TiN(100) (clean surface), reaction BuCCH → C6H9* + H* (by C-H scission, with the H going to the surface's N; BuCCH = 1-hexyne), surface cell area 1.16 nm², p = 10 Pa
functional: transition-state theory on rev-vdW-DF2//r2SCAN+rVV10
remark: this method missed its lab check on sticking probabilities; with estimated vibrations
log10[k(250 °C)/s⁻¹] for the adsorbed precursor state reacting: 4.6